ωB97M-V/SMD//B3LYP-D4 run on Si–Si bond rupture in aqueous medium with HF2⁻ as the etching species (silicon represented by the cluster Si(OH)F2–SiH3), associative attack at 1 molar etchant, with 3 more water molecules included explicitly (remark: this method missed its lab check) finished: Gibbs free energy of the reactant complex relative to the separated reactants at 25 °C = 19.8 kJ/mol, relative Gibbs energy of TS1 (Si-F bond forming and H transfer, 25 °C, separated reactants taken as zero) = 23.0 kJ/mol, G(first intermediate, adduct) − G(separated reactants) at 25 °C = -1.6 kJ/mol, Gibbs free energy of TS2 (Si–F bond formation and 3 H transfers) relative to the separated reactants at 25 °C = 34.6 kJ/mol, relative Gibbs energy of the adduct INT2 (25 °C, separated reactants as zero) = -12.6 kJ/mol, Gibbs energy of the third transition state relative to the separated reactants (Si-Si breaks, 25 °C) = 49.4 kJ/mol
LC-ωPBE-D3(BJ)/SMD//B3LYP-D4 run on aqueous Si(NH2)3-NHBH2 + OH⁻ reaction (Si–N cleavage, SiBN cluster model), associative attack at 1 molar etchant, with 3 more water molecules included explicitly (remark: this method missed its lab check) finished: Gibbs free energy of the reactant complex relative to the separated reactants at 25 °C = 32.0 kJ/mol, relative Gibbs energy of TS1 (Si-O bond forming and H transfer, 25 °C, separated reactants taken as zero) = 74.0 kJ/mol, relative Gibbs energy of the intermediate adduct (25 °C, separated reactants taken as zero) = 36.8 kJ/mol, G(TS2) − G(separated reactants) for Si–N bond breaking with H transfer at 25 °C = 78.2 kJ/mol, ΔG of the product complex vs. separated reactants (25 °C) = -32.0 kJ/mol
ωB97M-V/C-PCM//B3LYP-D4 run on GeH(GeH3)2-H + HO2⁻ reaction (aqueous Ge–H oxidation, Ge cluster model), no further explicit waters, etchant at 1 mol/L, one-step oxidation (remark: this method missed its lab check; with so few waters the separated reactants lie too high, so the etchant seems too reactive) finished: Gibbs free energy of the reactant complex relative to the separated reactants at 25 °C = 29.0 kJ/mol, ΔG of the product complex vs. separated reactants (25 °C) = -351.5 kJ/mol
ωB97M-V/C-PCM//B3LYP-D4 run on aqueous cleavage of the Si-Si bond of SiF-Si across the dimer of a nine-atom cage cut from Si(100) and capped with H (a cluster model of silicon) by water, extra explicit H2O: 3, medium: pure water, mechanism: direct with no adduct (remark: this method missed its lab check) finished: Gibbs free energy of the reactant complex relative to the separated reactants at 25 °C = 30.2 kJ/mol, Gibbs free energy of TS1 (Si–O formation, Si–Si cleavage and H transfer) relative to the separated reactants at 25 °C = 99.8 kJ/mol, G(intermediate) − G(separated reactants) at 25 °C (bond broken, new group on the center) = 70.8 kJ/mol, ΔG‡ of TS2 (2 H transfers) measured from the separated reactants at 25 °C = 75.5 kJ/mol, ΔG of the product complex vs. separated reactants (25 °C) = -76.7 kJ/mol
ωB97M-V/C-PCM//B3LYP-D4 run on the aqueous cleavage of the Si-O bond of SiF3-OSi(OH)3 (a cluster model of SiO2) by water (helped by NH4⁺), 3 further explicit waters, etchant at 1 mol/L, associative path (remark: this method missed its lab check) finished: Gibbs free energy of the reactant complex relative to the separated reactants at 25 °C = 21.2 kJ/mol, Gibbs free energy of the first transition state (Si-O bond formation) relative to the separated reactants at 25 °C = 33.4 kJ/mol, G(first intermediate, adduct) − G(separated reactants) at 25 °C = 24.9 kJ/mol, ΔG‡(TS2, H transfer) measured from the separated reactants at 25 °C = 33.1 kJ/mol, relative Gibbs energy of the adduct INT2 (25 °C, separated reactants as zero) = 24.2 kJ/mol, ΔG‡ for H transfer via TS3 measured from the separated reactants at 25 °C = 43.7 kJ/mol
ωB97M-V/C-PCM//B3LYP-D4 run on aqueous cleavage of the Si-Si bond of SiH(OSiH3)2-SiH3 (a cluster model of silicon's native oxide) by HF, associative attack at 1 molar etchant, with 3 more water molecules included explicitly (remark: this method missed its lab check) finished: Gibbs free energy of the reactant complex relative to the separated reactants at 25 °C = 41.0 kJ/mol, ΔG‡(TS1) relative to separated reactants (Si–F formation + 2 H transfers, 25 °C) = 60.1 kJ/mol, G(first intermediate, adduct) − G(separated reactants) at 25 °C = 57.9 kJ/mol, free energy of the second transition state (Si–Si bond breaking) with respect to the isolated reactants at 25 °C = 104.9 kJ/mol, G_rel of intermediate 2 after bond scission and attachment of a new group to the center (25 °C, reference: separated reactants) = 77.4 kJ/mol, ΔG of the product complex vs. separated reactants (25 °C) = -102.2 kJ/mol
r2SCAN-D4/SMD//B3LYP-D4 run on Si nitride Si-N scission by H3PO4 (Si(NH2)2F-NHSiH3 cluster, aqueous phase), associative attack at 1 molar etchant, with 6 more water molecules included explicitly (remark: this method missed its lab check) finished: Gibbs free energy of the reactant complex relative to the separated reactants at 25 °C = -3.5 kJ/mol, Gibbs free energy of the first transition state (Si-O bond formation) relative to the separated reactants at 25 °C = 3.4 kJ/mol, G(first intermediate, adduct) − G(separated reactants) at 25 °C = -49.6 kJ/mol, ΔG‡(TS2, H transfer) measured from the separated reactants at 25 °C = -48.4 kJ/mol, relative Gibbs energy of the adduct INT2 (25 °C, separated reactants as zero) = -71.4 kJ/mol, ΔG‡ for Si-O bond formation via TS3 measured from the separated reactants at 25 °C = -37.9 kJ/mol
ωB97M-V/SMD//B3LYP-D4 run on aqueous cleavage of the Si-As bond of Si(OH)3-AsH2 (a cluster model of arsenic-doped silicon) by F⁻, associative attack at 1 molar etchant, with 3 more water molecules included explicitly (remark: this method missed its lab check) finished: Gibbs free energy of the reactant complex relative to the separated reactants at 25 °C = 14.7 kJ/mol, Gibbs free energy of the first transition state (Si-F bond formation) relative to the separated reactants at 25 °C = 38.8 kJ/mol, G(first intermediate, adduct) − G(separated reactants) at 25 °C = 30.3 kJ/mol, G_rel of intermediate 2 after bond scission and attachment of a new group to the center (25 °C, reference: separated reactants) = -3.5 kJ/mol, ΔG‡ for H transfer via TS3 measured from the separated reactants at 25 °C = 13.2 kJ/mol, ΔG of the product complex vs. separated reactants (25 °C) = -51.3 kJ/mol
r2SCAN-D4/SMD//B3LYP-D4 run on wet-etch step in which HF in water breaks the Ga-N bond of the GaN cluster model GaCl2(H2O)-NH2, 3 added explicit waters, c(etchant) = 1 mol/L, via initial addition of the new group to the metal (remark: this method missed its lab check; includes the metal's uptake of water; the metal may hold too few waters) finished: Gibbs free energy of the reactant complex relative to the separated reactants at 25 °C = 9.9 kJ/mol, relative Gibbs energy of TS1 (Ga-F bond forming and H transfer, 25 °C, separated reactants taken as zero) = 27.7 kJ/mol, relative Gibbs energy ΔG of the intermediate (bond uncleaved, incoming non-water group bound to the metal, 25 °C, separated reactants as zero) = 1.7 kJ/mol, G(TS2) − G(separated reactants) for Ga–N bond breaking with H transfer at 25 °C = 41.2 kJ/mol, ΔG of the product complex vs. separated reactants (25 °C) = -14.1 kJ/mol
r2SCAN-D4/SMD//B3LYP-D4 run on aqueous-phase acidic Si–F hydrolysis with H3O⁺ in a Si(SiH3)3–F cluster representing silicon after halogen etching, 1 further explicit water, etchant at 1 mol/L, direct path with no adduct (remark: this method missed its lab check; with so few waters the separated reactants lie too high, so the etchant seems too reactive) finished: Gibbs free energy of the reactant complex relative to the separated reactants at 25 °C = 35.3 kJ/mol, ΔG of the product complex vs. separated reactants (25 °C) = 78.7 kJ/mol
LC-ωPBE-D3(BJ)/SMD//B3LYP-D4 run on Si-O bond breaking by OH⁻ (aqueous, SiO_xN_y cluster model Si(OSiH3)2(NH2)-OSiH3), associative attack at 1 molar etchant, with 3 more water molecules included explicitly (remark: this method missed its lab check) finished: Gibbs free energy of the reactant complex relative to the separated reactants at 25 °C = 41.6 kJ/mol, Gibbs free energy of the first transition state (Si-O bond formation) relative to the separated reactants at 25 °C = 53.9 kJ/mol, relative Gibbs energy of the intermediate adduct (25 °C, separated reactants taken as zero) = 5.7 kJ/mol, ΔG_TS2 relative to the free reactants (Si-O breaking, T = 25 °C) = 36.0 kJ/mol, ΔG of the product complex vs. separated reactants (25 °C) = -17.7 kJ/mol
r2SCAN-D4/SMD//B3LYP-D4 run on attack by H2O2, with retention of its O–O bond, that ruptures the Si–O bond of a Si(OH)F2-OSiH3 cluster representing SiO2 in aqueous medium, associative attack at 1 molar etchant, with 3 more water molecules included explicitly (remark: this method missed its lab check) finished: Gibbs free energy of the reactant complex relative to the separated reactants at 25 °C = 17.1 kJ/mol, relative Gibbs energy of TS1 (Si-O bond forming and H transfer, 25 °C, separated reactants taken as zero) = 32.4 kJ/mol, G(first intermediate, adduct) − G(separated reactants) at 25 °C = 30.0 kJ/mol, ΔG‡(TS2, H transfer) measured from the separated reactants at 25 °C = 52.8 kJ/mol, relative Gibbs energy of the adduct INT2 (25 °C, separated reactants as zero) = 56.9 kJ/mol, free energy at 25 °C of the third activated complex (cleavage of the Si-O bond) with the separated reactants taken as zero = 61.8 kJ/mol
PBE0-D3(BJ)/SMD//B3LYP-D4 run on the aqueous cleavage of the Si-B bond of Si(OH)3-BH3⁻ (a cluster model of boron-doped silicon) by OH⁻, 3 further explicit waters, etchant at 1 mol/L, dissociative path (remark: this method missed its lab check; continuum solvation is poor at so high a charge) finished: Gibbs free energy of the reactant complex relative to the separated reactants at 25 °C = 12.9 kJ/mol, Gibbs energy of the first transition state relative to the separated reactants (Si-B breaks and 2 H transfers, 25 °C) = 125.6 kJ/mol, G(intermediate) − G(separated reactants) at 25 °C (bond cleaved, no new bond in its place) = 33.3 kJ/mol, Gibbs free energy of TS2 (Si–O bond formation) relative to the separated reactants at 25 °C = 67.4 kJ/mol, ΔG of the product complex vs. separated reactants (25 °C) = -93.7 kJ/mol
ωB97M-V/SMD//B3LYP-D4 run on aqueous-phase Si–Si bond scission by water (aided by H3PO4) in the Si(OH)3-SiH3 cluster model of Si, associative attack at 1 molar etchant, with 3 more water molecules included explicitly (remark: this method missed its lab check) finished: Gibbs free energy of the reactant complex relative to the separated reactants at 25 °C = 28.1 kJ/mol, relative Gibbs energy of the intermediate adduct (25 °C, separated reactants taken as zero) = 80.5 kJ/mol, relative Gibbs energy of TS2 at 25 °C (Si-Si bond cleavage and 3 H transfers, separated reactants = 0) = 100.8 kJ/mol, ΔG of the product complex vs. separated reactants (25 °C) = -88.0 kJ/mol
r2SCAN-D4/SMD//B3LYP-D4 run on Ge–H bond cleavage by F⁻ in the germanium cluster model GeH(GeH3)2–H in aqueous solution, no further explicit waters, etchant at 1 mol/L, direct path with no adduct (remark: this method missed its lab check; with so few waters the separated reactants lie too high, so the etchant seems too reactive) finished: Gibbs free energy of the reactant complex relative to the separated reactants at 25 °C = 14.1 kJ/mol, ΔG of the product complex vs. separated reactants (25 °C) = 110.8 kJ/mol
ωB97M-V/SMD//B3LYP-D4 run on the aqueous cleavage of the Si-O bond of Si(CH3)(OH)2-OSiH3 (a cluster model of a low-k organosilicate) by water (helped by H2PO4⁻), 3 further explicit waters, etchant at 1 mol/L, associative path (remark: this method missed its lab check) finished: Gibbs free energy of the reactant complex relative to the separated reactants at 25 °C = 15.9 kJ/mol, relative Gibbs energy of the intermediate adduct (25 °C, separated reactants taken as zero) = 81.7 kJ/mol, ΔG of the product complex vs. separated reactants (25 °C) = 25.2 kJ/mol
DLPNO-CCSD(T)/CBS//B3LYP-D4 plus ωB97M-V/SMD solvation run on water attack on cluster-modeled SiGe (Ge(SiH3)(OH)2-SiH3) with Ge-Si bond rupture in aqueous solution, +3 explicit H2O, pure H2O, associative (remark: this method missed its lab check) finished: Gibbs free energy of the reactant complex relative to the separated reactants at 25 °C = 11.1 kJ/mol, G(first intermediate, adduct) − G(separated reactants) at 25 °C = 120.4 kJ/mol, ΔG_TS2 relative to the free reactants (Ge-Si breaking, T = 25 °C) = 174.9 kJ/mol, G_rel of intermediate 2 after bond scission and attachment of a new group to the center (25 °C, reference: separated reactants) = 164.6 kJ/mol, ΔG of the product complex vs. separated reactants (25 °C) = -6.9 kJ/mol
PBE0-D3(BJ)/SMD//B3LYP-D4 run on the aqueous cleavage of the Sn-O bond of Sn(OH)3-OZn(OH)(H2O)2 (a cluster model of an oxide of In, Ga, Zn or Sn, such as IGZO or ITO) by water, 3 further explicit waters, in pure water, hydrolysis (remark: this method missed its lab check; includes the metal's uptake of water; the metal may hold too few waters; forms with a further bridge, which can be much lower, were left out) finished: Gibbs free energy of the reactant complex relative to the separated reactants at 25 °C = -92.0 kJ/mol, activation free energy ΔG‡ for breaking the Sn-O bond at 25 °C (referenced to infinitely separated reactants) = -49.9 kJ/mol, ΔG of the product complex vs. separated reactants (25 °C) = -61.8 kJ/mol
ωB97M-V/C-PCM//B3LYP-D4 run on aqueous Si(OSiH3)(OH)2-OSiH3 + NH2O⁻ reaction (Si–O cleavage, SiO2 cluster model), associative attack at 1 molar etchant, with 3 more water molecules included explicitly (remark: this method missed its lab check) finished: Gibbs free energy of the reactant complex relative to the separated reactants at 25 °C = -36.7 kJ/mol, Gibbs free energy of the first transition state (Si-O bond formation) relative to the separated reactants at 25 °C = 17.0 kJ/mol, relative Gibbs energy of the intermediate adduct (25 °C, separated reactants taken as zero) = -10.4 kJ/mol, ΔG_TS2 relative to the free reactants (Si-O breaking, T = 25 °C) = 22.7 kJ/mol, ΔG of the product complex vs. separated reactants (25 °C) = -21.1 kJ/mol
PBE0-D3(BJ)/SMD//B3LYP-D4 run on aqueous-phase Si–O bond scission in the SiO2 model cluster Si(OH)2F-OSiH3 by H2O with the assistance of H2PO4⁻, associative attack at 1 molar etchant, with 3 more water molecules included explicitly (remark: this method missed its lab check) finished: Gibbs free energy of the reactant complex relative to the separated reactants at 25 °C = -10.0 kJ/mol, Gibbs free energy of the first transition state (Si-O bond formation) relative to the separated reactants at 25 °C = 40.7 kJ/mol, G(first intermediate, adduct) − G(separated reactants) at 25 °C = 24.6 kJ/mol, relative Gibbs energy of the adduct INT2 (25 °C, separated reactants as zero) = 28.9 kJ/mol, Gibbs free energy of TS3 (Si-O bond cleavage and H transfer) relative to the separated reactants at 25 °C = 47.1 kJ/mol, ΔG of the product complex vs. separated reactants (25 °C) = 6.8 kJ/mol
ωB97M-V/SMD//B3LYP-D4 run on the aqueous oxidation of the Ge-Ge bond of GeF3-GeH3 (a cluster model of germanium) by HO2⁻, 3 further explicit waters, etchant at 1 mol/L, multistep oxidation (remark: this method missed its lab check) finished: Gibbs free energy of the reactant complex relative to the separated reactants at 25 °C = 32.0 kJ/mol, G(first intermediate, adduct) − G(separated reactants) at 25 °C = -45.5 kJ/mol, relative Gibbs energy of the adduct INT2 (25 °C, separated reactants as zero) = -27.3 kJ/mol, ΔG‡(TS3) relative to separated reactants (Ge–O scission + 2 H transfers, 25 °C) = 4.9 kJ/mol, Gibbs free energy of the third intermediate (adduct) relative to the separated reactants at 25 °C = -56.7 kJ/mol, Gibbs free energy of the fourth intermediate (adduct) relative to the separated reactants at 25 °C = 12.2 kJ/mol
ωB97M-V/C-PCM//B3LYP-D4 run on aqueous oxidation of the Ge-H bond of GeH(GeH3)2-H (a cluster model of germanium) by H2O2 with HF, one-step oxidation mechanism, with 3 additional explicit waters, etchant as a preformed complex at 1 M (remark: this method missed its lab check) finished: Gibbs free energy of the reactant complex relative to the separated reactants at 25 °C = 43.2 kJ/mol, ΔG of the product complex vs. separated reactants (25 °C) = -330.1 kJ/mol
LC-ωPBE-D3(BJ)/SMD//B3LYP-D4 run on wet-etch step in which HCl in water breaks the Y-O bond of the Y2O3 cluster model Y(OH)F(H2O)-OY(OH)2(H2O), 3 additional explicit water molecules, 1 M preassociated etchant, incoming ligand binds to the metal first (remark: this method missed its lab check; includes the metal's uptake of water; the metal may hold too few waters; forms with a further bridge, which can be much lower, were left out) finished: Gibbs free energy of the reactant complex relative to the separated reactants at 25 °C = -114.9 kJ/mol, Gibbs free energy of the first transition state (Y-Cl bond formation) relative to the separated reactants at 25 °C = -97.6 kJ/mol, relative Gibbs energy ΔG of the intermediate (bond uncleaved, incoming non-water group bound to the metal, 25 °C, separated reactants as zero) = -134.2 kJ/mol, ΔG_TS2 relative to the free reactants (Y-O breaking, T = 25 °C) = -86.4 kJ/mol, ΔG of the product complex vs. separated reactants (25 °C) = -95.3 kJ/mol
r2SCAN-D4/SMD//B3LYP-D4 run on the aqueous cleavage of the Si-H bond of Si(SiH3)(OH)2-H (a cluster model of silicon) by HF2⁻, 3 further explicit waters, etchant at 1 mol/L, associative path (remark: this method missed its lab check) finished: Gibbs free energy of the reactant complex relative to the separated reactants at 25 °C = -0.7 kJ/mol, Gibbs free energy of the first transition state (Si-F bond formation) relative to the separated reactants at 25 °C = 42.1 kJ/mol, relative Gibbs energy of the intermediate adduct (25 °C, separated reactants taken as zero) = 21.0 kJ/mol, G(TS2) − G(separated reactants) for the Si–H bond-breaking and H-transfer step at 25 °C = 27.9 kJ/mol, ΔG of the product complex vs. separated reactants (25 °C) = -97.5 kJ/mol
ωB97M-V/SMD//B3LYP-D4 run on aqueous-phase oxidation of Ge(SiH3)2F-SiH3 (a model cluster for SiGe) with H2O2 at the Ge-Si bond, stepwise oxidation mechanism, 3 additional explicit waters, etchant concentration 1 mol/L (remark: this method missed its lab check) finished: Gibbs free energy of the reactant complex relative to the separated reactants at 25 °C = 22.5 kJ/mol, ΔG‡(TS1) relative to separated reactants (Si–O formation + 2 H transfers, 25 °C) = 88.9 kJ/mol, Gibbs energy of the uncleaved intermediate referenced to infinitely separated reactants at 25 °C = 84.3 kJ/mol, Gibbs energy of the second transition state relative to the separated reactants (Ge-O forms, Ge-Si breaks, O-O breaks and 2 H transfers, 25 °C) = 102.9 kJ/mol, ΔG of the product complex vs. separated reactants (25 °C) = -422.1 kJ/mol
PBE0-D3(BJ)/SMD//B3LYP-D4 run on aqueous SiH3-SnH3 + OH⁻ reaction (Si–Sn cleavage, SiGeSn cluster model), associative attack at 1 molar etchant, with 3 more water molecules included explicitly (remark: this method missed its lab check) finished: Gibbs free energy of the reactant complex relative to the separated reactants at 25 °C = 33.0 kJ/mol, Gibbs free energy of the first transition state (Si-O bond formation) relative to the separated reactants at 25 °C = 55.2 kJ/mol, G(first intermediate, adduct) − G(separated reactants) at 25 °C = 41.2 kJ/mol, ΔG_TS2 relative to the free reactants (Si-Sn breaking, T = 25 °C) = 44.7 kJ/mol, G_rel of intermediate 2 after bond scission and attachment of a new group to the center (25 °C, reference: separated reactants) = -20.4 kJ/mol, ΔG‡ for H transfer via TS3 measured from the separated reactants at 25 °C = 11.7 kJ/mol
ωB97M-V/C-PCM//B3LYP-D4 run on aqueous Si–N bond cleavage by HF2⁻ at a Si(OH)-NH corner site of the Si4(NH)6 cage model of silicon nitride (other corners H-terminated), direct mechanism with no adduct intermediate, 3 additional explicit waters, etchant concentration 1 mol/L (remark: this method missed its lab check) finished: Gibbs free energy of the reactant complex relative to the separated reactants at 25 °C = 29.2 kJ/mol, G(TS) − G(separated reactants) at 25 °C for forming Si-F and breaking Si-N = 57.8 kJ/mol, ΔG of the product complex vs. separated reactants (25 °C) = -96.2 kJ/mol
ωB97M-V/SMD//B3LYP-D4 run on breaking in water of the silicon–oxygen bond of Si(OH)2F-OSi(OH)3, a cluster mimicking SiO2, by NH2OH binding through its own oxygen, associative attack at 1 molar etchant, with 3 more water molecules included explicitly (remark: this method missed its lab check) finished: Gibbs free energy of the reactant complex relative to the separated reactants at 25 °C = 8.2 kJ/mol, Gibbs free energy of the first transition state (Si-O bond formation) relative to the separated reactants at 25 °C = 26.4 kJ/mol, G(first intermediate, adduct) − G(separated reactants) at 25 °C = 5.8 kJ/mol, relative Gibbs energy of the adduct INT2 (25 °C, separated reactants as zero) = 66.6 kJ/mol, free energy at 25 °C of the third activated complex (cleavage of the Si-O bond) with the separated reactants taken as zero = 70.3 kJ/mol, ΔG of the product complex vs. separated reactants (25 °C) = 36.3 kJ/mol
PBE0-D3(BJ)/SMD//B3LYP-D4 run on the aqueous cleavage of the Si-N bond of SiCl(OH)2-NHSiH3 (a cluster model of nitride with leftover Cl) by water, 3 further explicit waters, in pure water, associative path (remark: this method missed its lab check) finished: Gibbs free energy of the reactant complex relative to the separated reactants at 25 °C = 4.4 kJ/mol, Gibbs free energy of the first transition state (Si-O bond formation) relative to the separated reactants at 25 °C = 44.8 kJ/mol, G(first intermediate, adduct) − G(separated reactants) at 25 °C = 26.2 kJ/mol, relative Gibbs energy of the adduct INT2 (25 °C, separated reactants as zero) = 53.7 kJ/mol, Gibbs free energy of the third intermediate (adduct) relative to the separated reactants at 25 °C = -7.8 kJ/mol, G_rel of the 4th TS (Si–N bond-breaking step, 25 °C, separated reactants as reference) = 12.6 kJ/mol
r2SCAN-D4/SMD//B3LYP-D4 run on SiH(OH)-Si bond cleavage on model Si(100) (edge of a Si10 cage, H caps, etching species: HF, solvent: water), associative attack at 1 molar etchant, with 3 more water molecules included explicitly (remark: this method missed its lab check) finished: Gibbs free energy of the reactant complex relative to the separated reactants at 25 °C = 12.2 kJ/mol, G(first intermediate, adduct) − G(separated reactants) at 25 °C = 47.4 kJ/mol, free energy of the second transition state (Si–Si bond breaking) with respect to the isolated reactants at 25 °C = 69.0 kJ/mol, G_rel of intermediate 2 after bond scission and attachment of a new group to the center (25 °C, reference: separated reactants) = 54.4 kJ/mol, Gibbs free energy change at 25 °C from the separated reactants to the third transition state (2 H transfers) = 45.1 kJ/mol, ΔG of the product complex vs. separated reactants (25 °C) = -62.4 kJ/mol
ωB97M-V/C-PCM//B3LYP-D4 run on Si-Br bond cleavage in SiH(SiH3)2-Br (cluster model of halogen-etched Si) by aqueous HF2⁻, associative attack at 1 molar etchant, with 3 more water molecules included explicitly (remark: this method missed its lab check) finished: Gibbs free energy of the reactant complex relative to the separated reactants at 25 °C = 25.3 kJ/mol, relative Gibbs energy of the intermediate adduct (25 °C, separated reactants taken as zero) = -23.3 kJ/mol, ΔG_TS2 relative to the free reactants (Si-Br breaking, T = 25 °C) = 52.3 kJ/mol, ΔG of the product complex vs. separated reactants (25 °C) = -47.6 kJ/mol
ωB97M-V/C-PCM//B3LYP-D4 run on wet-etch step in which HF in water breaks the Ta-O bond of the Ta2O5 cluster model TaO(OH)2-OTaO(OH)2, 3 added explicit waters, c(etchant) = 1 mol/L, via initial addition of the new group to the metal (remark: this method missed its lab check; includes the metal's uptake of water; the metal may hold too few waters; forms with a further bridge, which can be much lower, were left out) finished: Gibbs free energy of the reactant complex relative to the separated reactants at 25 °C = -82.2 kJ/mol, Gibbs free energy of the first transition state (Ta-F bond formation) relative to the separated reactants at 25 °C = -47.7 kJ/mol, ΔG for forming the first intermediate, with the bond unbroken and a new non-water ligand on the metal, from the separate reactants at 25 °C = -185.4 kJ/mol, ΔG‡ of TS2 (2 H transfers) measured from the separated reactants at 25 °C = -89.3 kJ/mol, ΔG(separated reactants → Int2) at 25 °C, with the bond still intact and a new ligand other than water on the metal = -143.1 kJ/mol, free energy at 25 °C of the third activated complex (cleavage of the Ta-O bond) with the separated reactants taken as zero = -62.0 kJ/mol